Computed values

[r2SCAN+rVV10] Ga₂TeSeS (space group Cc, #9): gravimetric heat capacity at constant volume (298 K) = 0.307 kJ/(kg K)
[r2SCAN] Cs2Al2O(AsO4)2 (space group P-1): gravimetric heat capacity at constant volume (298 K) = 0.441 kJ/(kg K)
[r2SCAN] Na₂Sb₄O₇ (space group C2/c, #15): gravimetric heat capacity at constant volume (298 K) = 0.409 kJ/(kg K)
[r2SCAN] Mg₂ScNbO₆ (space group R3, #146): gravimetric heat capacity at constant volume (298 K) = 0.659 kJ/(kg K)
[r2SCAN+rVV10] TeF₄ (space group P2₁2₁2₁, #19): gravimetric heat capacity at constant volume (298 K) = 0.511 kJ/(kg K)
[r2SCAN] ScP₃O₉ (space group Cc, #9): gravimetric heat capacity at constant volume (298 K) = 0.713 kJ/(kg K)
[r2SCAN] Ag3PO4 (space group Pmn21): gravimetric heat capacity at constant volume (298 K) = 0.366 kJ/(kg K)
[r2SCAN+rVV10] CaInBr3 (space group Cmcm): gravimetric heat capacity at constant volume (298 K) = 0.308 kJ/(kg K)
[r2SCAN+U] ilmenite-type NiMnO3 (space group R-3): gravimetric heat capacity at constant volume (298 K) = 0.552 kJ/(kg K)
[r2SCAN] SrSnV2O8 (space group C2/c): gravimetric heat capacity at constant volume (298 K) = 0.503 kJ/(kg K)
[r2SCAN] KNaLaTaO₅ (space group P4/nmm, #129): gravimetric heat capacity at constant volume (298 K) = 0.396 kJ/(kg K)
[r2SCAN+rVV10] ordered Cd₀.₈Zn₀.₂Se (space group R3m, #160): gravimetric heat capacity at constant volume (298 K) = 0.264 kJ/(kg K)
[r2SCAN+U] Mg₂FeAsO₆ (space group R3, #146): gravimetric heat capacity at constant volume (298 K) = 0.652 kJ/(kg K)
[r2SCAN] Cd₄OS₃ (space group Pmn2₁, #31): gravimetric heat capacity at constant volume (298 K) = 0.323 kJ/(kg K)
[r2SCAN] ZnAlF₅·2H₂O (space group Imma, #74): gravimetric heat capacity at constant volume (298 K) = 0.951 kJ/(kg K)
[r2SCAN] Ag₂BeGeO₄ (space group I-4, #82): gravimetric heat capacity at constant volume (298 K) = 0.413 kJ/(kg K)
[r2SCAN+U] Cu₂FeAsO₆ (space group P1, #1): gravimetric heat capacity at constant volume (298 K) = 0.539 kJ/(kg K)
[r2SCAN] K₂Pb(OH)₆ (space group R-3, #148): gravimetric heat capacity at constant volume (298 K) = 0.582 kJ/(kg K)
[r2SCAN+rVV10] Sn₃Se₂S₂ (space group C2/m, #12): gravimetric heat capacity at constant volume (298 K) = 0.288 kJ/(kg K)
[r2SCAN+rVV10] ordered Cd₀.₅Zn₀.₅Te (space group Cm, #8): gravimetric heat capacity at constant volume (298 K) = 0.224 kJ/(kg K)
[r2SCAN+rVV10] ZnAl₂TeSe₃ (space group P1, #1): gravimetric heat capacity at constant volume (298 K) = 0.331 kJ/(kg K)
[r2SCAN] KAg2PS4 (space group I-42m): gravimetric heat capacity at constant volume (298 K) = 0.433 kJ/(kg K)
[r2SCAN] YTiSbO₆ (space group P312, #149): gravimetric heat capacity at constant volume (298 K) = 0.471 kJ/(kg K)
[r2SCAN+rVV10] KNaSe (space group Pnma, #62): gravimetric heat capacity at constant volume (298 K) = 0.512 kJ/(kg K)
[r2SCAN] Ta2RuPtSn2 (space group I-42d): gravimetric heat capacity at constant volume (298 K) = 0.159 kJ/(kg K)
[r2SCAN] MgSnSe₂ (space group R-3m, #166): gravimetric heat capacity at constant volume (298 K) = 0.321 kJ/(kg K)
[r2SCAN] PbFCl-type PrOCl (space group P4/nmm, #129): gravimetric heat capacity at constant volume (298 K) = 0.341 kJ/(kg K)
[r2SCAN+U] CaCoP2O7 (space group P-1): gravimetric heat capacity at constant volume (298 K) = 0.664 kJ/(kg K)
[r2SCAN] BaBiAlO₄ (space group P2₁/m, #11): gravimetric heat capacity at constant volume (298 K) = 0.312 kJ/(kg K)
[r2SCAN] Ca₃Al₃N₅ (space group P-1, #2): gravimetric heat capacity at constant volume (298 K) = 0.726 kJ/(kg K)
[r2SCAN] Tb₃ONSe₂ (space group C2/m, #12): gravimetric heat capacity at constant volume (298 K) = 0.232 kJ/(kg K)
[r2SCAN] CaRuF₆ (space group R-3, #148): gravimetric heat capacity at constant volume (298 K) = 0.654 kJ/(kg K)